Calculated properties

| compound | space group | method | remark | spin-summed Fermi surface area [Å⁻²] | mean Fermi velocity v_F [×10⁵ m/s] | density of states at the Fermi level [states/(eV atom)] |
|---|---|---|---|---|---|---|
| Heusler MgNi₂In | - | DFT (PBEsol) | not checked against measurements | 40.9 | 6.68 | 0.559 |
| CrB-type ZrAl | Cmcm, no. 63 | DFT (r2SCAN) | not checked against measurements | 23.4 | 5.35 | 0.583 |